Simulation summary

optB88-vdW//r2SCAN+rVV10 gives the reaction TiI4 → TiI3* + I* at a full inhibitor layer of butanethiol (bound by BuSH → C4H9S* + ½ H2; 5.6 per nm²) on TiN (100), bare (1.78 nm² periodic slab model) (remark: not checked against measurements; from a constrained structure, not a true saddle; its electronic state is in doubt; the inhibitors move aside, over an unknown barrier; the reference layer relaxed to a lower form) a transition-state energy relative to the separated reactants of 3.06 eV, an activation barrier from the adsorbed state of 3.65 eV and a shift of the transition-state energy by the inhibitor, inhibited less uninhibited surface, each at its best site of 6.36 eV.

rev-vdW-DF2//r2SCAN+rVV10 predicts that the reaction O-H* + Hf(NMe2)4 → O-Hf(NMe2)3* + HNMe2 (Hf(NMe2)4 = tetrakis(dimethylamido)hafnium) at a full inhibitor layer of octylphosphonic acid (bound by OctPO3H2 + OH* → PC8H17O3* + H* + H2O; 5.0 per nm²), less one molecule per cell, on amorphous HfO$_{2}$ surface bearing 6.7 OH groups per nm² (1.19 nm² periodic slab model) (remark: not checked against measurements; from a constrained structure, not a true saddle; one patch of a glass that a learned potential made; the reference layer relaxed to a lower form) has a transition-state energy relative to the separated reactants of 5.20 eV, an activation barrier from the adsorbed state of 5.87 eV and a shift of the transition-state energy by the inhibitor, inhibited less uninhibited surface, each at its best site of 6.87 eV.

rev-vdW-DF2//r2SCAN+rVV10 gives the reaction C6H5* + H2O → C6H6 + OH* at a full inhibitor layer of C6H6 (bound by C6H6 → C6H5* + ½ H2; 2.7 per nm²) on pristine W(110) (1.48 nm² periodic slab model) (remark: r2SCAN+rVV10 missed its lab check on layers' densities and losses) a transition-state energy relative to the separated reactants of -0.19 eV, an energy of the adsorbed products relative to the separated reactants of -0.75 eV, a reaction energy to the fully separated products, referenced to the separated reactants of 0.35 eV and a desorption energy E$_{des}$ of the gas-phase product of 1.10 eV.

transition-state theory on r2SCAN+rVV10 predicts that the reaction [C6H5O3P]H* + MoO2Cl2 → [C6H5O3P]MoO2Cl* + HCl at a full inhibitor layer of phenylphosphonic acid (bound by PhPO3H2 + OH* → PC6H6O3* + H2O; 3.4 per nm²), less one molecule per cell, on amorphous SiO$_{2}$ surface bearing 4.1 OH groups per nm² (1.45 nm² surface unit cell, gas-phase pressure of 10 Pa) (remark: not checked against measurements; one patch of a glass that a learned potential made; the slab has a lower form; with estimated vibrations) has an Arrhenius activation energy of the reaction from the adsorbed state at 400 °C of 1.05 eV, a log10 of the frequency factor for reaction of the adsorbed molecule in s⁻¹ at 400 °C of 13.2, a log k (base 10, k in s⁻¹) for the surface reaction from the adsorbed state at 400 °C of 5.4 and a log10 of the reactive sticking coefficient at 400 °C of -2.6.

transition-state theory on rev-vdW-DF2//r2SCAN+rVV10 gives the reaction [C4H10Si]H* + Ru(EtCp)2 → [C4H10Si]Ru(EtCp)* + EtCpH (Ru(EtCp)2 = bis(ethylcyclopentadienyl)ruthenium) at a full inhibitor layer of butylsilane (bound by SiH3(nBu) → SiC4H11* + ½ H2; 6.1 per nm²), less one molecule per cell, on bare Cu(111) (1.48 nm² cell, gas at 10 Pa) (remark: not checked against measurements; from a constrained structure, not a true saddle; its electronic state is in doubt; the final products' energy is unknown; with estimated vibrations) a log10 of the net rate per site in s⁻¹ at 150 °C, for this reaction in the absence of competing ones of -64.6, a log10 of the net rate per site in s⁻¹ at 250 °C, for this reaction in the absence of competing ones of -52.4 and a log10 of the net rate per site in s⁻¹ at 350 °C, for this reaction in the absence of competing ones of -44.0.

optB88-vdW//r2SCAN+rVV10 predicts that tricarbonyl(trimethylenemethane)ruthenium adsorbed on a full inhibitor layer of FC6H4NH2 (bound by FC6H4NH2 → C6H5NF* + ½ H2; 2.5 per nm²), less one molecule per cell, on pristine Ru(0001) (1.57 nm² periodic slab model) (remark: not checked against measurements; it binds more strongly between the inhibitors) has a molecular adsorption energy (negative if bound) of -0.26 eV.